Li4NH (I41/a); r2SCAN with independent particles and HSE06's gap; Abbe value: 9.75; spread in the absorption edge across light polarizations: 0.09 eV; electronic contribution to the relative permittivity at the independent-particle level: 4.26; theoretical maximum solar cell efficiency for a film 500 nm thick: 1.3 %; optical absorption coefficient α at 589 nm: 0.00 per μm
TaPaO₅ (No. 57); r2SCAN with independent particles and HSE06's gap; Abbe value: 29.4; spread in the absorption edge across light polarizations: 0.10 eV; electronic contribution to the relative permittivity at the independent-particle level: 4.32; theoretical maximum solar cell efficiency for a film 500 nm thick: 0.0 %; optical absorption coefficient α at 589 nm: 0.00 per μm
MgCd4S5 (I-4); r2SCAN with independent particles and G0W0's gap; Abbe value: 13.8; spread in the absorption edge across light polarizations: 0.01 eV; electronic contribution to the relative permittivity at the independent-particle level: 4.74; optical absorption coefficient α at 589 nm: 0.00 per μm
ZnMg$_3$Te$_4$ (P$\bar{4}$3m, #215); r2SCAN+rVV10 with independent particles and G0W0's gap; Abbe value: 15.7; spread in the absorption edge across light polarizations: 0.00 eV; electronic contribution to the relative permittivity at the independent-particle level: 5.14; theoretical maximum solar cell efficiency for a film 30 nm thick: 0.2 %; optical absorption coefficient α at 589 nm: 0.00 per μm